First-principles data

r2SCAN+rVV10 run on LaYSe₃ (lanthanum yttrium selenide) in Fddd, no. 70, (103) facet finished: surface energy σ = 0.57 J m⁻²
r²SCAN run on Sc₂O₃ (scandium oxide) in Pna2₁, no. 33, (120) facet finished: surface energy σ = 1.49 J m⁻²
r²SCAN run on BaNb₂O₆ (barium niobium oxide) in P4, no. 75, (001) facet finished: surface energy σ = 0.76 J m⁻²
r2SCAN+rVV10 run on Er₃CoI₃ (erbium cobalt iodide) in P2₁/m, no. 11, (201) facet, spin-unpolarized finished: surface energy σ = 0.29 J m⁻²
r²SCAN run on CoPt in C2/m, (13-2) surface finished: surface energy σ = 1.85 J m⁻²
r²SCAN run on moganite (SiO₂), (10-1) facet finished: surface energy σ = 1.66 J m⁻² [measured: SiO2 (amorphous, fused silica): mean surface energy = 0.3 J/m² (approximate, solid-vapour)]
r²SCAN run on Pt5Si3 in Pbam, (120) surface (remark: perhaps lowered by a distortion) finished: surface energy σ = 1.25 J m⁻²
r²SCAN run on Lu₂Si₄CN₆ in P2₁/c, no. 14, (010) facet finished: surface energy σ = 1.87 J m⁻²
r2SCAN+rVV10 run on InBF₄ in Pnma, no. 62, (010) facet finished: surface energy σ = 0.19 J m⁻²
r²SCAN run on intermetallic Ba₂Pd₃Ag₈Cd₆ in R-3m, no. 166, (11-23) facet finished: surface energy σ = 0.81 J m⁻²
r²SCAN run on intermetallic CoPdPt in P-3m1, no. 164, (0001) facet finished: surface energy σ = 0.98 J m⁻²
r²SCAN run on intermetallic HfTiCu in P6₃/mmc, no. 194, (21-31) facet finished: surface energy σ = 1.96 J m⁻²
r²SCAN run on Y₂WN₄ (yttrium tungsten nitride) in Pnma, no. 62, (001) facet finished: surface energy σ = 1.47 J m⁻²
r2SCAN+rVV10 run on Cs₂HfO₃ (cesium hafnium oxide) in Cmce, no. 64, (001) facet finished: surface energy σ = 0.35 J m⁻²
r²SCAN run on intermetallic Cu₂Al in Cmcm, no. 63, (001) facet finished: surface energy σ = 1.30 J m⁻²
r²SCAN run on Y₂Be₂SiO₇ in P-42₁m, no. 113, (100) facet finished: surface energy σ = 1.43 J m⁻²